First-principles data

Task: estimate the DFT (r2SCAN) result for TaNbZn2 (P4/mmm).
Answer: per-atom electron population of the occupied Ta(5d) states 4.4, occupied Ta 5d band centre relative to EF -2.11 eV, per-atom electron population of the occupied Nb(4d) states 4.8, occupied Nb 4d band centre relative to EF -2.09 eV, per-atom electron population of the occupied Zn(3d) states 9.9 and occupied Zn 3d band centre relative to EF -7.40 eV

Q: What does DFT (r2SCAN) give for hexagonal CuGa₃Ge₂La₃ (P6̄2m, #189)?
A: The Bader volume averaged over La sites is 22.9 Å³, the Bader volume averaged over Cu sites is 17.1 Å³, the Bader volume averaged over Ga sites is 21.3 Å³ and the Bader volume averaged over Ge sites is 26.8 Å³.

Task: estimate the DFT (r2SCAN) result for tetragonal AuNTi₂V (P4/mmm, #123).
Answer: Bader volume averaged over Ti sites 9.7 Å³, Bader volume averaged over V sites 10.8 Å³, Bader volume averaged over Au sites 26.8 Å³ and Bader volume averaged over N sites 10.8 Å³

Task: estimate the r2SCAN+U result for monoclinic GaIrMnO₆ (C2/c, #15).
Answer: maximum sphere-projected spin moment 3.33 μ_B and min E(other magnetic orders) − min E(altermagnetic orders) -57 meV per magnetic atom

Q: What does DFT (r2SCAN) give for monoclinic AgGa₂Y₂ (C2/m, #12)?
A: The spectral width of the indefinite-permittivity range is 0.00 eV and the average interband contribution to Im(ε) in the 800–2500 nm range is 37.

Q: What does r2SCAN+rVV10 give for monoclinic MgSb₄Se₇ (C2/m, #12)?
A: The ΔE(VB1–VB2) is 0.57 eV.

Task: estimate the hybrid DFT (HSE06) result for monoclinic AgNa₂PaSe₄ (P2/m, #10).
Answer: calculated band gap Eg 1.4 eV

Q: What does r2SCAN+rVV10 give for the Mössbauer hyperfine parameters of 237Np in monoclinic K₃NpSe₆V₂ (C2/m, #12)?
A: The isomeric shift of Np referred to NpAl₂ is 3 mm/s.

Task: estimate the r2SCAN shifted to the HSE06 gap result for K3(B12H12)I (R-3m).
Answer: static refractive index n(0) 1.78, ε∞ 3.18, 589 nm refractive index 1.81, double refraction at long wavelengths 0.009, Δn at 589 nm 0.010 and Abbe number 38

Q: What does r2SCAN+rVV10 give for monoclinic BiLa₄Sb₂Te (P2/m, #10)?
A: The ΔEf is -1.6 eV per atom.

Task: estimate the DFT (r2SCAN) result for trigonal CaCrO₆Te (P3̄1c, #163).
Answer: magnitude of the Cr spin magnetic moment with spin-orbit coupling 1.64 μ_B

Task: estimate the DFT (r2SCAN) result for C15 Zn₂Zr.
Answer: bulk modulus 113 GPa

Task: estimate the r2SCAN+rVV10 result for CuSnTe2 (P2/m).
Answer: Cu 3d projected DOS at the Fermi level (states/eV per Cu atom) 0.10, Sn 5s projected DOS at the Fermi level (states/eV per Sn atom) 0.21, Sn 5p projected DOS at the Fermi level (states/eV per Sn atom) 0.058, Te 5s projected DOS at the Fermi level (states/eV per Te atom) 0.007 and Te 5p projected DOS at the Fermi level (states/eV per Te atom) 0.32

Q: What does DFT (r2SCAN) give for La3Y4Ag (P4/mmm)?
A: The ΔEf is -0.1 eV per atom.

Task: estimate the r2SCAN+rVV10 result for orthorhombic Cl₄HgNa₂ (Cmmm, #65).
Answer: ΔEf -1.6 eV per atom

Task: estimate the r2SCAN+U result for hexagonal CCsNpO₅ (P6₃/mmc, #194).
Answer: calculated Eg^dir 2.63 eV and calculated electronic band gap Eg with SOC included 2.46 eV